Computed values

TiS2 in Cmce by HSE06 → calculated band gap 0.45 eV; vs lab value: TiS2 (P-3m1): band gap 0.2 eV (approximate, degenerate semiconductor)
NaAgAl2O4 in P21 by HSE06 → calculated band gap 3.24 eV
Cs3CuSiSe4 in Cm by DD-r2SCANH with spin-orbit coupling → calculated band gap 3.63 eV
Tl2Pd2O5 in P42/mmc by r2SCAN → calculated band gap 0.00 eV